DFT results

With r2SCAN, we obtain for Na2CaP4O12 (space group P4/nbm) a bulk modulus of 69 GPa.
With r2SCAN, we obtain for Co<sub>5</sub>Mn<sub>3</sub> (space group Cmmm) a bulk modulus of 193 GPa.
With r2SCAN, we obtain for Ga<sub>2</sub>ZnCuSr<sub>2</sub> (space group Ibam) a bulk modulus of 41 GPa.
Calculations on Nb<sub>3</sub>LiO<sub>8</sub> (space group P2<sub>1</sub>/c) with r2SCAN yield a bulk modulus of 106 GPa.
Calculations on ZrGaSr2S5 (space group Cmc21) with r2SCAN yield a bulk modulus of 52 GPa.
Calculations on Ag<sub>8</sub>Sc (space group I4/mmm) with r2SCAN yield a bulk modulus of 100 GPa.
Calculations on LaMgPt4 (space group F-43m) with r2SCAN yield a bulk modulus of 163 GPa.
Calculations on In<sub>2</sub>Pd<sub>2</sub>Mg<sub>7</sub> (space group Immm) with r2SCAN yield a bulk modulus of 60 GPa.
With r2SCAN, we obtain for La2Pd4InSn (space group P-3m1) a bulk modulus of 90 GPa.
Calculations on V4Ru5Zn (space group P4/mmm) with r2SCAN yield a bulk modulus of 244 GPa.
Calculations on CuNi<sub>2</sub>P<sub>2</sub>O<sub>8</sub> (space group P-1) with r²SCAN+U yield a bulk modulus of 106 GPa.
Calculations on B-type Sc<sub>2</sub>O<sub>3</sub> with r2SCAN yield a bulk modulus of 190 GPa. Experiment gives Sc2O3 (Ia-3) a bulk modulus of 154 GPa.
With r²SCAN+U, we obtain for La2CoTi3O10 (space group I-4m2) a bulk modulus of 153 GPa.
With r2SCAN, we obtain for Fe7Se8 (space group P3121) a bulk modulus of 67 GPa.
Calculations on Zr3Ta2Ga3 (space group P63/mcm) with r2SCAN yield a bulk modulus of 145 GPa.
With r²SCAN+rVV10, we obtain for MoO2F2 (space group Cmcm) a bulk modulus of 41 GPa.
Calculations on ZrYSb (space group P4/nmm) with r²SCAN+rVV10 yield a bulk modulus of 89 GPa.
Calculations on Zn2SnGeAs4 (space group I-4) with r2SCAN yield a bulk modulus of 66 GPa.
Calculations on CeSi<sub>5</sub> (space group Immm) with r2SCAN yield a bulk modulus of 88 GPa.
With r²SCAN+rVV10, we obtain for PtVSe4 (space group Cm) a bulk modulus of 41 GPa.
Calculations on AlSm2Ge6 (space group C2/m) with r2SCAN yield a bulk modulus of 81 GPa.
With r²SCAN+rVV10, we obtain for MgBa<sub>2</sub>As<sub>2</sub> (space group Ibam) a bulk modulus of 42 GPa.
Calculations on Ga<sub>2</sub>AgCa (space group Cmcm) with r2SCAN yield a bulk modulus of 64 GPa.
Calculations on K4Au7Ge2 (space group R-3m) with r2SCAN yield a bulk modulus of 47 GPa.
With r2SCAN, we obtain for HoPS<sub>4</sub> (space group I4<sub>1</sub>/acd) a bulk modulus of 46 GPa.
Calculations on Zr2Cu5Zn5 (space group Pmmm) with r2SCAN yield a bulk modulus of 135 GPa.
Calculations on Cu<sub>2</sub>Nd<sub>2</sub>O<sub>5</sub> (space group Pbam) with r2SCAN yield a bulk modulus of 145 GPa.
With r2SCAN, we obtain for FeCoCuGe2 (space group Pmma) a bulk modulus of 131 GPa.
Calculations on MoSeS (space group P-6m2) with r²SCAN+rVV10 yield a bulk modulus of 54 GPa.
Calculations on Zn<sub>4</sub>Sr<sub>3</sub>Ba (space group P4/mmm) with r2SCAN yield a bulk modulus of 26 GPa.
Calculations on TiPdCuAl (space group F-43m) with r2SCAN yield a bulk modulus of 162 GPa.
Calculations on AlPt<sub>12</sub>Cr<sub>3</sub> (space group P4/mmm) with r2SCAN yield a bulk modulus of 240 GPa.